Compound  Space group  Functional  Result
TlSiF5  Imm2  DFT-r2SCAN  energy above hull 38 meV/atom; cohesive energy 4.61 eV/atom; density 4.21 g/cm³; formation energy with spin-orbit coupling -2.985 eV/atom
Rb2LiZnF6  R-3m, No. 166  DFT-r2SCAN  states at the Fermi level per eV per atom of its element (Zn 3d) 1.80; states at the Fermi level per eV per atom of its element (F 2p) 0.92